Calculations on the (100) face of stannite Cu2CdSiTe4 (space group No. 121) (12.2 Å film) with r2SCAN yield an E_vac − E_CBM of 4.69 eV.
Calculations on the (100) face of tetragonal Rb2NbO3F (space group No. 107) (4.0 Å film) with LDA yield an E_vac − E_CBM of 0.68 eV.
Calculations on a thin film exposing the (11-20) face of RbNaTlBi (about 11 Å thick (on the ordered crystal's own axes), with In for the outermost Na) with HSE06 yield an E_vac − E_CBM of 2.94 eV.
Calculations on the (110) face of cubic LaNiBi (space group No. 216) (9.4 Å film) with r2SCAN+rVV10 yield an E_vac − E_CBM of 2.96 eV.
With HSEsol, we obtain for the (11-20) face of rhombohedral In3Ga2PSb4 (space group No. 160) (8.8 Å film) (remark: doubtful: this k-mesh is coarse for a metal) an E_vac − E_CBM of 3.80 eV.
Calculations on the (010) surface of Sr2CeO4 (space group Pbam) (15.4 Å film) with HSE06 yield an E_vac − E_CBM of 1.04 eV.
With HSEsol, we obtain for the (110) surface of BaCa3Se4 (space group P4/mmm) (12.2 Å film) an E_vac − E_CBM of 2.08 eV.
Calculations on the (110) face of tetragonal TaN (space group No. 109) (5.1 Å film) with HISS+SOC yield an E_vac − E_CBM of 2.44 eV.
With HISS, we obtain for the (110) face of cubic HfSeTe (space group No. 216) (11.0 Å film) an E_vac − E_CBM of 4.99 eV.
Calculations on the (11-20) face of rhombohedral SrCuBi (space group No. 160) (6.9 Å film) with r2SCAN+SOC yield an E_vac − E_CBM of 3.41 eV.
Calculations on a thin film exposing the (111) face of Fr2PtI6 (about 13 Å thick (on the ordered crystal's own axes), with Rb for the outermost Fr) with HSE12 yield an E_vac − E_CBM of 4.53 eV.
With r2SCAN, we obtain for the (010) surface of MgCdZnTe3 (space group Imm2) (11.2 Å film) an E_vac − E_CBM of 3.45 eV.
With HSE06, we obtain for the (010) face of α-LiN3 (8.2 Å film) an E_vac − E_CBM of 1.44 eV.
Calculations on the (10-10) face of trigonal KScSe2 (space group No. 164) (13.6 Å film) with N12-SX yield an E_vac − E_CBM of 2.67 eV.
With r2SCAN, we obtain for the (010) face of monoclinic Sc3NO3 (space group No. 11) (4.7 Å film) an E_vac − E_CBM of 2.68 eV.
Calculations on a thin film exposing the (001) face of RbAgS3 (about 10 Å thick (on the ordered crystal's own axes), with Se for the outermost S) with sX-LDA yield an E_vac − E_CBM of 3.32 eV.
Calculations on the (010) face of triclinic InAlSe2 (space group No. 2) (15.1 Å film) with HSE06 yield an E_vac − E_CBM of 3.93 eV.
With LDA, we obtain for a 2D slab of monoclinic BiSb5Se6Te3 (space group No. 8) (1 layer) an E_vac − E_CBM of 4.89 eV.
Calculations on a 2D slab of monoclinic TiSnPtS6 (space group No. 8) (2 layers) with HSEsol (remark: doubtful) yield an E_vac − E_CBM of 5.03 eV.
With optPBE-vdW, we obtain for a sheet of SnTeS4 (space group P2/m) (2 layers) an E_vac − E_CBM of 5.33 eV.
Calculations on the (010) face of monoclinic CuAl2Se3I (space group No. 8) (7.8 Å film) with r2SCAN+D3(BJ)-ATM yield an E_vac − E_CBM of 4.12 eV.
Calculations on a 2D slab of CdI2 with HSE06 yield an E_vac − E_CBM of 3.56 eV.
With HSE06, we obtain for the (010) face of monoclinic K5H3F2 (space group No. 12) (3.8 Å film) an E_vac − E_CBM of 0.63 eV.
Calculations on the (11-20) face of rhombohedral SnGe4S2Te3 (space group No. 160) (4.1 Å film) with HSE06 yield an E_vac − E_CBM of 3.73 eV.
Calculations on the (11-20) face of hexagonal BaAgBi (space group No. 194) (9.8 Å film) with LAK yield an E_vac − E_CBM of 3.14 eV.
Calculations on the (11-20) face of rhombohedral SrPdF6 (space group No. 166) (14.5 Å film) with HISS yield an E_vac − E_CBM of 6.09 eV.
Calculations on the (010) face of double perovskite MgLa2ZrO6 (8.6 Å film) with r2SCAN+D3(BJ) yield an E_vac − E_CBM of 1.93 eV.
With LDA, we obtain for the (100) surface of YBiV2O8 (space group I-4m2) (10.8 Å film) an E_vac − E_CBM of 4.80 eV.
With HSE06, we obtain for the (110) face of orthorhombic CsRbAu2 (space group No. 38) (12.1 Å film) an E_vac − E_CBM of 2.07 eV.
With rVV10, we obtain for the (010) face of monoclinic Cs2In2As2O (space group No. 12) (10.8 Å film) an E_vac − E_CBM of 3.19 eV.
With r2SCAN, we obtain for the (010) face of monoclinic Ba2ThCu2S5 (space group No. 12) (6.1 Å film) an E_vac − E_CBM of 3.01 eV.
With HSE06, we obtain for the (0001) face of hexagonal Fr2RbSb (space group No. 194) (6.0 Å film) an E_vac − E_CBM of 1.54 eV.